crystal, symmetry, functional, cell volume per atom [Å3/atom]
MgTaAu₂, P4/mmm, DFT-r2SCAN, 17